Simulation summary

Crystal, Case, Theory, Remark, Result
4H-SiC(000-1):H (1 ML H on the top C layer) after substitution of 1.0 H nm⁻² by Cl, 0.98 nm² cell, r2SCAN+rVV10, from a provisional projection; on the hexagonally stacked one of this polytype's two terraces, "initial-state average ICOHP of the back bonds to Si left unbroken, for surface C that gains 1 added Cl neighbors -7.27 eV; mean ICOHP of the intact C–Si back bonds after modification, for surface C bonded to 1 added Cl -7.13 eV"
restructured form of adsorbate-free C54-TiSi2(001) after adsorbing 15.3 O per nm², 1.57 nm² cell, r2SCAN+rVV10, "a rebuilt layer, which a real surface needn't reach; from a provisional projection", "initial-state average ICOHP of the back bonds to Si left unbroken, for surface Ti that gains 1 added O neighbors -1.57 eV; mean ICOHP of the intact Ti–Si back bonds after modification, for surface Ti bonded to 1 added O -1.39 eV"
"a rearranged form of bare β-Si3N4(0001), after adsorbing 4.0 H per nm²", 1.50 nm² cell, r2SCAN+rVV10, from a provisional projection, "initial-state average ICOHP of the back bonds to Si left unbroken, for surface N that gains 1 added H neighbors -10.50 eV; mean ICOHP of the intact N–Si back bonds after modification, for surface N bonded to 1 added H -8.22 eV"